HfZrO4 [P21, monoclinic], 2 + 2 superlattice; PET-OMat-S+D3(BJ) (machine-learned potential); cell volume per atom: 11.3 Å^3/atom